crystal & symmetry & theory & result \\
\hline
aluminum antimonide (AlSb) & P4₂/mnm & PBEsol & lowest q = 0 optical phonon frequency ν_opt (minus sign if imaginary) 11.62 cm-1 \\
intermetallic WRu₃ & P4/mmm & HSE06 & lowest q = 0 optical phonon frequency ν_opt (minus sign if imaginary) 86.23 cm-1 \\
LiNa₂BN₂ & I4/mmm & PET-OMAD-S (machine-learned potential) & lowest q = 0 optical phonon frequency ν_opt (minus sign if imaginary) -194.9 cm-1 \\
sodium indium tin oxide (NaInSnO₄) & I4̄ & r2SCAN & lowest q = 0 optical phonon frequency ν_opt (minus sign if imaginary) 133.3 cm-1; one-third of the trace of the high-frequency dielectric tensor 3.075; direction-averaged n(0) 1.754; n_e − n_o 0.064 \\